First-principles data

LiAgUF8 [I-4m2] by HISS (remark: doubtful) -> electron band mass 8.38 m0
Ta3AsP2(11-20) slab [P-6m2, hexagonal], 6.6 Å film by r2SCAN -> ionization energy 4.51 eV